Computed values

Task: estimate the DFT-HSE06 result for Na3ClBr2 (#164) (at 0.5 GPa).
Answer: calculated Eg^dir 5.558 eV